## monoclinic La8Ag2Al [C2/m, No. 12]
DFT (r2SCAN) results
La 5d orbital occupancy per atom: 2.3
mean energy of the filled lanthanum 5d states measured from the Fermi level: -1.12 eV
La 4f orbital occupancy per atom: 0.1
mean energy of the filled lanthanum 4f states measured from the Fermi level: -0.80 eV
Ag 4d orbital occupancy per atom: 9.7
mean energy of the filled silver 4d states measured from the Fermi level: -5.14 eV

## tetragonal Pd2CuSn [P4/mmm, No. 123]
DFT (r2SCAN) results
Pd 4d orbital occupancy per atom: 9.4
mean energy of the filled palladium 4d states measured from the Fermi level: -3.46 eV
Cu 3d orbital occupancy per atom: 9.8
mean energy of the filled copper 3d states measured from the Fermi level: -2.81 eV
Sn 5s orbital occupancy per atom: 1.4
mean energy of the filled tin 5s states measured from the Fermi level: -8.22 eV

## Ba2Au3InGe4 [P-4m2]
DFT (r2SCAN) results
Ba 5p orbital occupancy per atom: 6.0
mean energy of the filled barium 5p states measured from the Fermi level: -13.56 eV
Au 5d orbital occupancy per atom: 9.6
mean energy of the filled gold 5d states measured from the Fermi level: -4.94 eV
In 5s orbital occupancy per atom: 1.2
mean energy of the filled indium 5s states measured from the Fermi level: -5.94 eV

## orthorhombic La6Pd2Sn [Immm, No. 71]
DFT (r2SCAN) results
Sn 5s orbital occupancy per atom: 1.4
mean energy of the filled tin 5s states measured from the Fermi level: -7.23 eV
Sn 5p orbital occupancy per atom: 2.9
mean energy of the filled tin 5p states measured from the Fermi level: -1.92 eV